DFT results

polar orthorhombic (Pca21) Hf0.5Zr0.5O2, clamped to the polar phase's (001) plane at -3% biaxial strain, in its own lowest orientation, one quasi-random Hf16Zr16O64 cell | HSE06 on r2SCAN+rVV10 geometries (remark: not checked against measurements) | energy relative to the polar Pca21 film: -68.1 meV per formula unit
polar orthorhombic (Pca21) HfO2, clamped to the polar phase's (111) plane at +1% biaxial strain, in its own lowest orientation | r2SCAN+rVV10 (remark: not checked against measurements) | energy relative to the polar Pca21 film: 0.0 meV per formula unit
antipolar orthorhombic (Pbca) ZrO2 with Y on 6.25% of the cation sites and compensating vacancies on 1.56% of the O sites, clamped to the polar phase's (111) plane at -1% biaxial strain, in its own lowest orientation, one quasi-random Zr30Y2O63 cell | r2SCAN (remark: not checked against measurements) | energy relative to the polar Pca21 film: -6.2 meV per formula unit
monoclinic P21/c Hf$_{0.5}$Zr$_{0.5}$O$_{2}$ doped with 6.25% Ti on the cation sites, in-plane cell vectors of the polar phase's (001) plane scaled by -2% biaxial strain, own orientation of lowest energy, one special quasi-random Hf$_{15}$Zr$_{15}$Ti$_{2}$O$_{64}$ cell | LDA (remark: not checked against measurements) | energy relative to the polar Pca21 film: -39.2 meV per formula unit
P21/c HfO$_{2}$ with 6.25% of the cations replaced by Al, charge-balanced by O vacancies at 1.56% site concentration, in-plane cell vectors of the polar phase's (111) plane scaled by -1% biaxial strain, own orientation of lowest energy, one special quasi-random Hf$_{30}$Al$_{2}$O$_{63}$ cell | LDA (remark: not checked against measurements; the monoclinic phase is strongly distorted) | energy relative to the polar Pca21 film: 10.6 meV per formula unit
Ga-doped tetragonal (P42/nmc) Hf$_{0.5}$Zr$_{0.5}$O$_{2}$ with Ga on 6.25% of cation sites and compensating vacancies on 1.56% of O sites, in-plane cell vectors of the polar phase's (111) plane scaled by 0% biaxial strain, own orientation of lowest energy, one special quasi-random Hf$_{15}$Zr$_{15}$Ga$_{2}$O$_{63}$ cell | HSE06 on r2SCAN+rVV10 geometries (remark: the same calculation in r2SCAN+rVV10 missed its lab check; the tetragonal cell is distorted, and is tetragonal only on average) | energy relative to the polar Pca21 film: 15.6 meV per formula unit
tetragonal (P42/nmc) Hf$_{0.5}$Zr$_{0.5}$O$_{2}$ doped with 6.25 at.% Ge (cation basis), in-plane cell vectors of the polar phase's (001) plane scaled by +1% biaxial strain, own orientation of lowest energy, one special quasi-random Hf$_{15}$Zr$_{15}$Ge$_{2}$O$_{64}$ cell | r2SCAN+rVV10 (remark: this method missed its lab check; the tetragonal cell is distorted, and is tetragonal only on average) | energy relative to the polar Pca21 film: 0.6 meV per formula unit
antipolar Pbca phase of Hf$_{0.5}$Zr$_{0.5}$O$_{2}$ with Y substituted on 6.25% of the cation sites and 1.56% of the O sites vacant for charge compensation, in-plane cell vectors of the polar phase's (111) plane scaled by +2% biaxial strain, own orientation of lowest energy, one special quasi-random Hf$_{15}$Zr$_{15}$Y$_{2}$O$_{63}$ cell | HSE06 on r2SCAN+rVV10 geometries (remark: not checked against measurements) | energy relative to the polar Pca21 film: -2.0 meV per formula unit
P21/c ZrO$_{2}$ with 3.12% of the cations replaced by Sr, charge-balanced by O vacancies at 1.56% site concentration, in-plane cell vectors of the polar phase's (111) plane scaled by +3% biaxial strain, own orientation of lowest energy, one special quasi-random Zr$_{31}$SrO$_{63}$ cell | PBEsol (remark: not checked against measurements) | energy relative to the polar Pca21 film: -44.4 meV per formula unit
P21/c Hf$_{0.5}$Zr$_{0.5}$O$_{2}$ with 6.25% of the cations replaced by Al, charge-balanced by O vacancies at 1.56% site concentration, in-plane cell vectors of the polar phase's (111) plane scaled by +1% biaxial strain, own orientation of lowest energy, one special quasi-random Hf$_{15}$Zr$_{15}$Al$_{2}$O$_{63}$ cell | r2SCAN (remark: not checked against measurements; the monoclinic phase is strongly distorted) | energy relative to the polar Pca21 film: 28.1 meV per formula unit
antipolar orthorhombic (Pbca) Hf0.5Zr0.5O2 with Ce on 6.25% of the cation sites, clamped to the polar phase's (111) plane at 0% biaxial strain, in its own lowest orientation, one quasi-random Hf15Zr15Ce2O64 cell | LDA (remark: not checked against measurements) | energy relative to the polar Pca21 film: -11.2 meV per formula unit
antipolar Pbca phase of ZrO$_{2}$ with Ba substituted on 3.12% of the cation sites and 1.56% of the O sites vacant for charge compensation, in-plane cell vectors of the polar phase's (111) plane scaled by +1% biaxial strain, own orientation of lowest energy, one special quasi-random Zr$_{31}$BaO$_{63}$ cell | LDA (remark: not checked against measurements) | energy relative to the polar Pca21 film: -6.3 meV per formula unit
tetragonal (P42/nmc) HfO$_{2}$ doped with 6.25 at.% Ti (cation basis), in-plane cell vectors of the polar phase's (111) plane scaled by +3% biaxial strain, own orientation of lowest energy, one special quasi-random Hf$_{30}$Ti$_{2}$O$_{64}$ cell | HSE06 on r2SCAN+rVV10 geometries (remark: the same calculation in r2SCAN+rVV10 missed its lab check; the tetragonal cell is distorted, and is tetragonal only on average) | energy relative to the polar Pca21 film: 20.6 meV per formula unit
P21/c ZrO$_{2}$ with 6.25% of the cations replaced by Sc, charge-balanced by O vacancies at 1.56% site concentration, in-plane cell vectors of the polar phase's (111) plane scaled by +2% biaxial strain, own orientation of lowest energy, one special quasi-random Zr$_{30}$Sc$_{2}$O$_{63}$ cell | PBEsol (remark: not checked against measurements) | energy relative to the polar Pca21 film: -13.8 meV per formula unit
ZrO$_{2}$ (Pca2₁) doped with Ce at 6.25% of the cation sublattice, in-plane cell vectors of the polar phase's (001) plane scaled by 0% biaxial strain, own orientation of lowest energy, one special quasi-random Zr$_{30}$Ce$_{2}$O$_{64}$ cell | HSE06 on r2SCAN+rVV10 geometries (remark: not checked against measurements) | energy relative to the polar Pca21 film: 0.0 meV per formula unit
polar orthorhombic (Pca21) Hf0.5Zr0.5O2 with La on 6.25% of the cation sites and compensating vacancies on 1.56% of the O sites, clamped to the polar phase's (001) plane at 0% biaxial strain, in its own lowest orientation, one quasi-random Hf15Zr15La2O63 cell | LDA (remark: not checked against measurements) | energy relative to the polar Pca21 film: 0.0 meV per formula unit
Gd-doped tetragonal (P42/nmc) ZrO$_{2}$ with Gd on 6.25% of cation sites and compensating vacancies on 1.56% of O sites, in-plane cell vectors of the polar phase's (111) plane scaled by +1% biaxial strain, own orientation of lowest energy, one special quasi-random Zr$_{30}$Gd$_{2}$O$_{63}$ cell | PBEsol (remark: the same calculation in r2SCAN+rVV10 missed its lab check) | energy relative to the polar Pca21 film: -2.1 meV per formula unit
polar orthorhombic (Pca21) ZrO$_{2}$ with Mg on 3.12% of the cation sites and compensating vacancies on 1.56% of the O sites, in-plane cell vectors of the polar phase's (111) plane scaled by +3% biaxial strain, own orientation of lowest energy, one special quasi-random Zr$_{31}$MgO$_{63}$ cell | r2SCAN+rVV10 (remark: not checked against measurements; the polar phase is strongly distorted; the best-oriented polar phase is strongly distorted) | energy relative to the polar Pca21 film: 0.0 meV per formula unit
tetragonal (P42/nmc) HfO2 with Mg on 3.12% of the cation sites and compensating vacancies on 1.56% of the O sites, clamped to the polar phase's (001) plane at -1% biaxial strain, in its own lowest orientation, one quasi-random Hf31MgO63 cell | r2SCAN+rVV10 (remark: this method missed its lab check; the tetragonal cell is distorted, and is tetragonal only on average) | energy relative to the polar Pca21 film: 57.0 meV per formula unit
antipolar orthorhombic (Pbca) HfO2 with Ba on 3.12% of the cation sites and compensating vacancies on 1.56% of the O sites, clamped to the polar phase's (111) plane at -2% biaxial strain, in its own lowest orientation, one quasi-random Hf31BaO63 cell | r2SCAN (remark: not checked against measurements) | energy relative to the polar Pca21 film: -29.1 meV per formula unit
polar orthorhombic (Pca21) HfO$_{2}$ with Ca on 3.12% of the cation sites and compensating vacancies on 1.56% of the O sites, in-plane cell vectors of the polar phase's (111) plane scaled by +2% biaxial strain, own orientation of lowest energy, one special quasi-random Hf$_{31}$CaO$_{63}$ cell | LDA (remark: not checked against measurements) | energy relative to the polar Pca21 film: 0.0 meV per formula unit
polar orthorhombic (Pca21) Hf$_{0.5}$Zr$_{0.5}$O$_{2}$ with Mg on 3.12% of the cation sites and compensating vacancies on 1.56% of the O sites, in-plane cell vectors of the polar phase's (001) plane scaled by -2% biaxial strain, own orientation of lowest energy, one special quasi-random Zr$_{16}$Hf$_{15}$MgO$_{63}$ cell | r2SCAN+rVV10 (remark: not checked against measurements) | energy relative to the polar Pca21 film: -25.1 meV per formula unit
tetragonal P42/nmc phase of HfO$_{2}$ with 1.56% of the O sublattice left vacant without charge compensation, Hf$_{32}$O$_{63}$ cell, energetically most favorable orientation of this phase when held to the polar phase's (111) plane at +2% equibiaxial strain | LDA (remark: the same calculation in r2SCAN+rVV10 missed its lab check; the tetragonal cell is distorted, and is tetragonal only on average) | energy relative to the polar Pca21 film: 44.1 meV per formula unit
ZrO$_{2}$ (Pca2₁) doped with Ti at 6.25% of the cation sublattice, in-plane cell vectors of the polar phase's (001) plane scaled by +1% biaxial strain, own orientation of lowest energy, one special quasi-random Zr$_{30}$Ti$_{2}$O$_{64}$ cell | PBEsol (remark: not checked against measurements) | energy relative to the polar Pca21 film: -3.8 meV per formula unit
antipolar Pbca phase of HfO$_{2}$ with 6.25% Ce substitution on the cation sublattice, in-plane cell vectors of the polar phase's (111) plane scaled by -1% biaxial strain, own orientation of lowest energy, one special quasi-random Hf$_{30}$Ce$_{2}$O$_{64}$ cell | r2SCAN+rVV10 (remark: not checked against measurements) | energy relative to the polar Pca21 film: -15.6 meV per formula unit
polar orthorhombic (Pca21) Hf$_{0.5}$Zr$_{0.5}$O$_{2}$ with Gd on 6.25% of the cation sites and compensating vacancies on 1.56% of the O sites, in-plane cell vectors of the polar phase's (111) plane scaled by +1% biaxial strain, own orientation of lowest energy, one special quasi-random Hf$_{15}$Zr$_{15}$Gd$_{2}$O$_{63}$ cell | PBEsol (remark: not checked against measurements) | energy relative to the polar Pca21 film: 0.0 meV per formula unit
polar orthorhombic (Pca21) ZrO$_{2}$, ε$_{xx}$ = ε$_{yy}$ = +1% referred to the polar phase's (001) plane, this phase's own lowest-energy orientation | r2SCAN+rVV10 (remark: not checked against measurements) | energy relative to the polar Pca21 film: -4.3 meV per formula unit
polar orthorhombic (Pca21) ZrO$_{2}$ with Al on 6.25% of the cation sites and compensating vacancies on 1.56% of the O sites, in-plane cell vectors of the polar phase's (001) plane scaled by -2% biaxial strain, own orientation of lowest energy, one special quasi-random Zr$_{30}$Al$_{2}$O$_{63}$ cell | PBEsol (remark: not checked against measurements) | energy relative to the polar Pca21 film: -18.0 meV per formula unit
polar orthorhombic (Pca21) ZrO2 with Ge on 6.25% of the cation sites, clamped to the polar phase's (111) plane at 0% biaxial strain, in its own lowest orientation, one quasi-random Zr30Ge2O64 cell | r2SCAN+rVV10 (remark: not checked against measurements) | energy relative to the polar Pca21 film: 0.0 meV per formula unit
polar orthorhombic (Pca21) HfO$_{2}$ with Sr on 3.12% of the cation sites and compensating vacancies on 1.56% of the O sites, in-plane cell vectors of the polar phase's (111) plane scaled by 0% biaxial strain, own orientation of lowest energy, one special quasi-random Hf$_{31}$SrO$_{63}$ cell | r2SCAN (remark: not checked against measurements) | energy relative to the polar Pca21 film: 0.0 meV per formula unit
monoclinic (P21/c) ZrO2 with Ca on 3.12% of the cation sites and compensating vacancies on 1.56% of the O sites, clamped to the polar phase's (111) plane at +3% biaxial strain, in its own lowest orientation, one quasi-random Zr31CaO63 cell | r2SCAN (remark: not checked against measurements) | energy relative to the polar Pca21 film: -42.4 meV per formula unit
Y+Ta co-substituted ZrO$_{2}$ with the tetragonal P42/nmc structure (cation-site fractions: 6.25% Y, 6.25% Ta), in-plane cell vectors of the polar phase's (001) plane scaled by -2% biaxial strain, own orientation of lowest energy, one special quasi-random Zr$_{28}$Y$_{2}$Ta$_{2}$O$_{64}$ cell | HSE06 on r2SCAN+rVV10 geometries (remark: the same calculation in r2SCAN+rVV10 missed its lab check) | energy relative to the polar Pca21 film: 11.1 meV per formula unit